Simulation summary

At the r²SCAN level, Zn<sub>3</sub>Lu (space group Pnma) shows a real part of the relative permittivity at 633 nm of -5.5 and an imaginary part of the dielectric function at 633 nm of 21.
According to r²SCAN, Co<sub>2</sub>NbP (space group Pnma) has an average Nb Bader charge of 1.34 e, an average Co Bader charge of -0.22 e and an average P Bader charge of -0.89 e.
According to r²SCAN, Sc<sub>6</sub>BiSe<sub>2</sub>S<sub>3</sub> (space group C2/m) has a cell volume per atom of 20.0 Å³ per atom.
At the r²SCAN level, Ti<sub>2</sub>AlSr<sub>3</sub>O<sub>9</sub> (space group P-3m1) shows a volume-specific absorption cross-section σ<sub>abs</sub>/V of a small sphere in H₂O (400–700 nm) of 0.32 μm²/μm³ and a volume-specific absorption cross-section σ<sub>abs</sub>/V of a small sphere in H₂O (700–1350 nm) of 2.5 μm²/μm³.
At the r²SCAN level, Sn<sub>3</sub>Pd<sub>2</sub>NiLa<sub>3</sub> (space group P-62m) shows an average interband contribution to Im(ε) in the 800–2500 nm range of 33.
At the r2SCAN with spin–orbit coupling level, zinc-blende CuCl (space group F-43m) shows a r2SCAN gap with SOC of 0.90 eV. When it is measured, the band gap is 3.4 eV (direct).
At the r²SCAN level, BiAu<sub>3</sub>Ca (space group Cmcm) shows an Au–Au nearest-neighbor distance of 2.67 angstrom, an Au–Bi nearest-neighbor distance of 3.00 angstrom and a Ca–Au nearest-neighbor distance of 3.20 angstrom.
According to r²SCAN, SnFe<sub>3</sub>Nb<sub>2</sub> (space group P6<sub>3</sub>/mmc) has a Fe–Fe nearest-neighbor distance of 2.35 angstrom, a Fe–Sn nearest-neighbor distance of 2.61 angstrom and a Nb–Sn nearest-neighbor distance of 2.93 angstrom.
At the r²SCAN level, Sr11Ru10O33 (space group P-1) shows an electron mass 3° off the [111] direction of 1.4 m₀, an effective electron mass along a direction 15° from [010] of 14 m₀ and an electron mass 15° off the [10−1] direction of 41 m₀.
According to r²SCAN, Co<sub>3</sub>Nb<sub>2</sub>B<sub>2</sub> (space group C2/m) has a C11 of 468 GPa, a C12 of 199 GPa, a C13 of 93.0 GPa, a C22 of 377 GPa, a C23 of 175 GPa and a C33 of 445 GPa.
According to r²SCAN, Zn<sub>5</sub>RuNi<sub>4</sub> (space group Pmmm) has a number of 3d electrons per nickel atom in filled states of 9.1, a mean energy of the filled nickel 3d states measured from the Fermi level of -1.74 eV, a number of 4d electrons per ruthenium atom in filled states of 7.7, a mean energy of the filled ruthenium 4d states measured from the Fermi level of -2.18 eV, a number of 3d electrons per zinc atom in filled states of 10 and a mean energy of the filled zinc 3d states measured from the Fermi level of -7.33 eV.
At the r²SCAN level, AuPtSc<sub>2</sub> (space group Amm2) shows an interband part of Im ε(ω) at a photon energy of 0.5 eV of 76, an interband part of Im ε(ω) at a photon energy of 0.75 eV of 60, an interband part of Im ε(ω) at a photon energy of 1 eV of 40, an interband part of Im ε(ω) at a photon energy of 1.25 eV of 25, an interband part of Im ε(ω) at a photon energy of 1.5 eV of 15 and an interband part of Im ε(ω) at a photon energy of 2 eV of 13.
At the r2SCAN+U level, Fe7Si2O12 (space group C2/c) shows an electron m* (∥ a) of 2.4 m₀ and a m<sub>e</sub>* along b of 2.5 m₀.
According to r²SCAN, MnCeSi<sub>2</sub> (space group Cmcm) has a volume-specific absorption cross-section σ<sub>abs</sub>/V of a small sphere in H₂O (400–700 nm) of 13 μm²/μm³ and a volume-specific absorption cross-section σ<sub>abs</sub>/V of a small sphere in H₂O (700–1350 nm) of 5.3 μm²/μm³.
At the r2SCAN+rVV10 level, C<sub>15</sub>H<sub>16</sub>O<sub>4</sub>S (space group P-1) shows a formation energy of -0.22 eV/atom.
At the HSE level, MgGeS3 (space group C2/m) shows a theoretical band gap of 2.72 eV.
At the r²SCAN level, Zn<sub>5</sub>NiSc<sub>6</sub> (space group Cmmm) shows a C44 of 68.0 GPa, a C55 of 69.7 GPa and a C66 of 28.1 GPa.
At the r²SCAN level, ZnGa4Sn (space group C2/m) shows a maximum ρλ over the transport axes of 14.8 ×10⁻¹⁶ Ω m².
According to r²SCAN, K2LiAsS4 (space group Fddd) has a band gap E<sub>g</sub> neglecting spin-orbit coupling (r2SCAN) of 2.25 eV.
At the r²SCAN level, EuNa<sub>2</sub>IO<sub>6</sub> (space group P2<sub>1</sub>/c) shows a number of 5d electrons per europium atom in filled states of 1.2, a DOS-weighted average of E − E<sub>VBM</sub> over occupied Eu 5d states of -3.25 eV, a number of 4f electrons per europium atom in filled states of 6.2, a DOS-weighted average of E − E<sub>VBM</sub> over occupied Eu 4f states of -1.03 eV, a number of 5p electrons per iodine atom in filled states of 1.4 and a DOS-weighted average of E − E<sub>VBM</sub> over occupied I 5p states of -6.18 eV.
According to r²SCAN, GaZn<sub>2</sub>Y<sub>8</sub> (space group C2/m) has an electronic density of states at the Fermi level N(E<sub>F</sub>) of 0.73 per eV per atom.
At the r²SCAN level, Cu<sub>4</sub>RuSc<sub>5</sub> (space group P4/mmm) shows an interband part of Im ε(ω) at a photon energy of 3 eV of 8.2 and an interband part of Im ε(ω) at a photon energy of 5 eV of 8.4.
At the r²SCAN level, Sn<sub>2</sub>Rh<sub>2</sub>La (space group P4/nmm) shows a volume-specific absorption cross-section σ<sub>abs</sub>/V of a small sphere in H₂O (400–700 nm) of 22 μm²/μm³ and a volume-specific absorption cross-section σ<sub>abs</sub>/V of a small sphere in H₂O (700–1350 nm) of 7.1 μm²/μm³.
At the r2SCAN+rVV10 level, GdNa<sub>2</sub>KI<sub>6</sub> (space group C2) shows a Gd–I nearest-neighbor distance of 3.05 angstrom, a Na–I nearest-neighbor distance of 3.16 angstrom and a K–I nearest-neighbor distance of 3.43 angstrom.